Calculated properties

| formula | symmetry | case | method | result |
|---|---|---|---|---|
| ZnGeTeO6 | P312 | (0001) surface | r2SCAN | surface energy per unit area 0.60 J/m2 |
| hexagonal Ti₄ZnN₂ | P6₃/mmc | - | r2SCAN | volume 12.7 A^3/atom |
| orthorhombic Ca₃Pd₆Sn₅ | Pmmn | - | r2SCAN | density 7.65 g cm⁻³; formation energy with respect to competing phases 9 meV/atom; E_coh per atom 4.09 eV atom⁻¹; DOS(EF) 0.43 per eV per atom |
| cubic TiRhSn | F4̄3m | (210)-oriented surface | r2SCAN | surface energy per unit area 1.35 J/m2 |
| tetragonal ordered MgSe₀.₂S₀.₈ | I4/mmm | - | r2SCAN, without spin-orbit coupling, over all directions | me* 0.36 m_e |
| tetragonal PdInSb | P4₂/mmc | (112)-oriented surface | r2SCAN | work function Φ 4.47 eV |
| CaPtO3 | Cmcm | - | r2SCAN+U, scaled to measurement | Mn²⁺ luminescence energy from r2SCAN+U 2.06 eV |
| sulvanite Cu₃NbSe₄ | P4̄3m | - | HSE06 with spin-orbit coupling where it matters, averaged at 300 K, over all directions | average hole effective mass (HSE06) 0.73 m_e |
| trigonal PmTiNbO₆ | P312 | - | HSE06 | formation energy from the elements -3.21 eV atom⁻¹ |
| PtSe | P42/m | - | r2SCAN+rVV10 | density 11.61 g cm⁻³; E_coh per atom 4.77 eV atom⁻¹ |
| monoclinic CuSbSe | C2/m | - | r2SCAN+rVV10 | shear modulus 11 GPa; elastic modulus 30 GPa |
| triclinic In₁₅ReSe₁₆S₈ | P1 | - | r2SCAN+rVV10 | volume 32.7 A^3/atom |
| triclinic Zr₁₅VO₃₂ | P1 | - | r2SCAN0 | volume 11.0 A^3/atom |
| NaY(SO4)2 | C2/m | - | r2SCAN+rVV10 | shear modulus 23 GPa; elastic modulus 56 GPa |
| monoclinic Sn₃WO₆ | C2/c | (001)-oriented surface | band alignment in G0W0 (on r2SCAN's bands) | E_vac − E_VBM at the G0W0 level 6.99 eV; E_vac − E_CBM (G0W0, most stable face) 3.78 eV |
| Zr2Mn3Os | P63/mmc | - | r2SCAN | volume 16.1 A^3/atom |